DFT results

hexagonal CGd2I [P63/mmc]; r2SCAN; maximum local moment m_max 7.06 Bohr magnetons; μ_0M_s 1.83 T; magnitude of the spin polarisation P at the Fermi energy 31 %; FM stabilisation energy against the most favourable competing order 13 meV per magnetic atom
tetragonal BeCrTe2Ti4 [I4/mcm]; r2SCAN; maximum local moment m_max 2.93 Bohr magnetons; μ_0M_s 0.00 T; magnitude of the spin polarisation P at the Fermi energy 0.0 %; FM stabilisation energy against the most favourable competing order -192 meV per magnetic atom